Calculated properties

Au2GeTe (space group No. 166) was studied in r²SCAN, where its DOS at EF with SOC equals 0.45 per eV per atom.
Sr3In2Bi4 (space group No. 58) was studied in r2SCAN+rVV10, where its DOS at EF with SOC equals 0.09 per eV per atom.
MgIr6Al5 (space group Immm) was studied in r²SCAN, where its DOS at EF with SOC equals 0.10 per eV per atom and its cohesive energy with SOC equals 5.80 eV atom⁻¹.
Mn2Am2O7 (space group Fd-3m) was studied in r2SCAN+U, where its DOS at EF with SOC equals 0.41 per eV per atom.
Within r²SCAN, CoPt3 (space group No. 12) is found to have a DOS at EF with SOC of 0.94 per eV per atom and a cohesive energy with SOC of 5.09 eV atom⁻¹.
Within r²SCAN, Ta4Nb2Zn3C3 (space group No. 15) is found to have a DOS at EF with SOC of 0.23 per eV per atom and a cohesive energy with SOC of 6.29 eV atom⁻¹.
Within r²SCAN, HfCoGe (space group No. 62) is found to have a DOS at EF with SOC of 0.42 per eV per atom.
Within r²SCAN, Zn5Bi (space group P6/mmm) is found to have a DOS at EF with SOC of 0.34 per eV per atom.
CaAu7Ga2Sn2 (space group No. 65) was studied in r²SCAN, where its DOS at EF with SOC equals 0.29 per eV per atom.
HfTi2Ni2Pd2As4 (space group No. 6) was studied in r²SCAN, where its DOS at EF with SOC equals 0.15 per eV per atom.
Within r²SCAN, Ba2Ag3ZnSn4 (space group No. 115) is found to have a DOS at EF with SOC of 0.40 per eV per atom.
HfPd6Au (space group No. 123) was studied in r²SCAN, where its DOS at EF with SOC equals 0.57 per eV per atom.